{"formula": "niobium tungsten carbide (NbWC)", "sg": "#129", "xc": "DFT-PBEsol", "formation enthalpy [eV/atom]": -0.40}
{"formula": "SbBP2", "sg": "P3m1", "xc": "PET-OMat-S (machine-learned potential)", "formation enthalpy [eV/atom]": 0.22}
{"formula": "lithium silver fluoride (LiAgF2)", "sg": "#141", "xc": "rev-vdW-DF2", "remark": "doubtful: it includes the strain energy of another functional's geometry", "formation enthalpy [eV/atom]": -1.90}
{"formula": "Na4ZnPAs", "sg": "#160", "xc": "MACE-MPA-0 (machine-learned potential)", "formation enthalpy [eV/atom]": -0.40}